Crystal  Symmetry  Theory  V/N [Å³ per atom]
monoclinic Ti2Ir3Al  C2/m  DFT-r2SCAN  14.5